{"compound": "α-quartz SiO2(0001) with 9.7 geminal silanols per nm²", "system": "ordered monolayer of the aminosilane C16H21NSi (O-H* + R-SiMe2(NMe2) → O-SiMe2R* + HNMe2, R = biphenyl-4-yl), 1.95 molecules per nm², 2 per cell", "method": "rev-vdW-DF2", "mean molecule–substrate bond count [per molecule]": 1, "mean d(Si_mol–O_surf) [angstrom]": 1.70}
{"compound": "gaseous Sc(OH)2", "system": "name: dihydroxoscandium", "method": "r2SCAN-D4//ωB97X-D3(BJ)", "remark": "not checked against measurements", "ionisation energy (vertical) [eV]": 6.02, "adiabatic ionization energy (AIE) [eV]": 5.90, "electron affinity at the fixed neutral geometry [eV]": 0.40, "adiabatic electron affinity [eV]": 0.46, "anion vertical electron detachment energy (VEDE) [eV]": 0.43}
{"compound": "elementary step *SiH₃N(C(CH₃)(NCH(CH₃)₂))(CH(CH₃)₂) → *iPr-amd + *SiH₃ on NiSi(111) (Ni/Si-terminated)", "system": "iPr-amd: N,N'-diisopropylacetamidinate", "method": "RPBE//rev-vdW-DF2", "transition-state energy referenced to the vapour-phase reactant [eV]": 1.51}
{"compound": "gas-phase silyl group transfer between AlH(CH₃)₂ and SiHCl₃ producing AlH(SiCl₃)(CH₃) and CH₄", "method": "transition-state theory with Eckart tunneling on PBE0-D3(BJ)//ωB97X-D3(BJ)", "remark": "not checked against measurements", "log10 k_HPL at 100 °C (k in cm³/molecule/s)": -27.4, "log10 k_HPL at 200 °C (k in cm³/molecule/s)": -24.8, "log10 k_HPL at 300 °C (k in cm³/molecule/s)": -23.0, "log10 k_HPL at 400 °C (k in cm³/molecule/s)": -21.7}
{"compound": "the gas-phase dissociative electron attachment e⁻ + GaMe(OSiMe3) → Ga(OSiMe3) + CH3⁻", "method": "PBE0-D3(BJ)//ωB97X-D3(BJ)", "remark": "not checked against measurements", "thermochemical threshold at 0 K [eV]": 0.91}
{"compound": "amorphous oxide with a metal composition of In:Ga:Zn = 1:1:4", "system": "Zn atom (neighbours O at 1.90, 1.92, 1.94 and 2.12 Å; nearest metal Zn at 2.66 Å; 3.96 Å from the defect) at interstitial H (charge 0; as H on metal; nearest metals Zn at 1.7 Å, Zn at 2.0 Å, Zn at 3.0 Å, Zn at 3.2 Å and In at 3.3 Å)", "method": "HSE06 on r2SCAN geometries", "remark": "a learned potential made the glass; the structure isn't a minimum in HSE06; this form is never the stable one in HSE06", "s-like net spin within the atom's PAW radius [electrons]": -0.002, "p-orbital spin population in the atom's PAW sphere [electrons]": -0.001, "atomic d spin population ρ_d within the PAW radius [electrons]": 0.004}
{"compound": "amorphous In-Ga-O with In:Ga = 3:1", "system": "O atom (bonded to 3 In and 1 Ga; 3.97 Å from the defect) at interstitial H (charge +1; as a hydroxyl; nearest metals In at 2.5 Å, In at 2.7 Å, In at 2.7 Å, In at 2.9 Å and In at 3.0 Å)", "method": "LAK on r2SCAN geometries", "remark": "such values missed their lab check; a learned potential made the glass; includes a lasting rearrangement of the glass", "C_Q(¹⁷O) [MHz]": 2.02}
{"compound": "Ti(HI)(NH)I₃* dissociation into Ti(NH)I₃* and HI* on the N/Ti-terminated TiN(100) surface", "method": "optB88-vdW//rev-vdW-DF2", "remark": "the same calculation in rev-vdW-DF2 missed its lab check; the barrier may be far too high, as the path may not begin at the reactant's lowest pose; only an estimate, as no saddle converged", "energy barrier for the surface reaction from the adsorbed initial state [eV]": 0.84}
{"compound": "H-terminated Si₀.₅Ge₀.₅(100)-(2×1) (one H per dimer atom)", "system": "surface Si atom (bonded to 3 Ge, and to C of the adsorbate; level with the adsorbate-free surface's top heavy atom) beside reacted CH2 (turned into CH3 (with H from the slab, on Si)), surface concentration Γ = 0.82 nm⁻²", "method": "r2SCAN ΔSCF on r2SCAN+rVV10 geometries", "remark": "one random arrangement of the alloy; other products may be lower", "Si 2p3/2 XPS peak position on a binding-energy scale zeroed at the adsorbate-free surface's vacuum level and calibrated with one measured line [eV]": 104.20, "silicon 2p3/2 core-electron binding energy shift (ΔCEBE) from the same level in the substrate [eV]": 0.25, "Si 2p3/2 CLS in the initial-state approximation, relative to the substrate peak [eV]": 0.05, "final-state (screening) contribution to the Si 2p3/2 binding energy shift from the substrate line [eV]": 0.20}
{"compound": "the gas-phase dissociation AlMe2(OH2)⁺ → AlMe2 + H2O⁺", "method": "ωB97M-V//ωB97X-D3(BJ)", "remark": "not checked against measurements", "dissociation energy at 0 K [eV]": 8.18}
{"compound": "Al at the coincidence interface of Cu(111) with N-terminated wurtzite AlN(000-1)", "system": "one solute atom per 0.72 nm², matched at 13:9 surface cells, rotated by 13.9°, AlN strained by -2.2% and -2.2%", "method": "RPBE", "remark": "not checked against measurements; an idealized interface, with no sites tried inside the AlN", "min E_seg vs. substitutional solute in bulk Cu (E_seg < 0: segregation favored) [eV]": -0.68}
{"compound": "adsorbate-free β-Ga₂O₃(010)", "system": "surface Ga atom (bonded to 3 O, and to O of the adsorbate; 0.1 Å below the adsorbate-free surface's top heavy atom; Ga-O 1.81 to 1.87 Å, Ga-adsorbate O 1.87 Å) beside reacted acetic acid (split into C2H3O2 (on Ga) and H (on O)), surface concentration Γ = 0.73 nm⁻²", "method": "r2SCAN on r2SCAN+rVV10 geometries", "remark": "the surface is metastable, as it has a lower form; other products may be lower", "Bader effective charge of gallium in the ground state [e]": 1.93, "net Bader charge of the core-ionized gallium atom, core-hole charge included [e]": 2.33}
{"compound": "amorphous oxide with a metal composition of In:Ga:Zn = 10:1:1", "system": "O atom (bonded to 3 In; 3.51 Å from the defect) at interstitial H (charge -1; as a hydroxyl; nearest metals In at 2.6 Å, Ga at 2.7 Å, In at 2.7 Å, In at 2.7 Å and In at 2.8 Å)", "method": "r²SCAN", "remark": "not checked against measurements; a learned potential made the glass; it may ionize in a larger cell; metals trap two of the electrons, and in HSE06 such forms are almost never as stable as charge +1; without the cell's charged background, about 0.2 eV higher per unit of positive charge; with the core hole its sign may differ", "O 1s BE shift (initial state only) vs. mean O BE of the defect-free film [eV]": -0.13, "initial-state contribution to the O 1s binding energy shift, referenced to the same atom with no defect present [eV]": 0.14}
{"compound": "ruthenium–xenon neutral-atom pair in isolation", "system": "b = 0 trajectory on the lowest electronic state found, as a function of relative translational energy", "method": "scalar-relativistic ωB97M-V", "remark": "not checked against measurements", "distance of closest approach r_0 at E = 1000 eV [angstrom]": 0.718, "distance of closest approach r_0 at E = 3000 eV [angstrom]": 0.517}
{"compound": "amorphous In-Zn-O with In:Zn = 2:1", "system": "In atom (with a share of the trapped electrons; neighbours O at 2.20, 2.21, 2.26 and 2.32 Å; nearest metal In at 3.08 Å; 5.86 Å from the defect) at interstitial H (charge -1; as a hydroxyl; nearest metals Zn at 2.6 Å, In at 2.7 Å, In at 2.8 Å, Zn at 2.9 Å and In at 3.1 Å)", "method": "LAK on r2SCAN geometries", "remark": "such values missed their lab check, which had only other elements; a learned potential made the glass; it may ionize in a larger cell; metals trap two of the electrons, and in HSE06 such forms are almost never as stable as charge +1", "QCC C_Q for In-115 [MHz]": 315, "quadrupolar asymmetry": 0.67}
{"compound": "S at the (112̄1)[11̄00] symmetric tilt grain boundary of hcp Ru", "system": "solute swapped for a Ru atom 2.8 Å from the plane of the boundary, one per 0.84 nm² of boundary area", "method": "r²SCAN", "remark": "this method missed its lab check", "E_seg vs. substitutional solute in bulk Ru (E_seg < 0: segregation favored) [eV]": -0.23}